{"compound": "Ca₂Pt₄Zn₃Ga", "space_group": "P-4m2", "system": "neutral Pt vacancy (VPt) (site 1 of 3), relative to the pure elements, supercell of 30 atoms", "method": "N12", "remark": "doubtful: it includes the strain energy of another functional's geometry", "formation energy E_f [eV]": 1.6}